First-principles data

PET-MAD-S 1.6 (machine-learned potential) run on orthorhombic GeMoSi [#65], +1.2% uniaxial strain along [001] finished: E(ε) − E(0) = 2.356 meV per atom, uniaxial stress (+ tensile, − compressive) = 4.624 GPa
PBE run on GeS₆TaV, 2D form, +1.5% uniaxial strain in its plane, at right angles to a shortest lattice vector finished: E(ε) − E(0) = 1.542 meV per atom, uniaxial stress (tension positive) = 0.989 N/m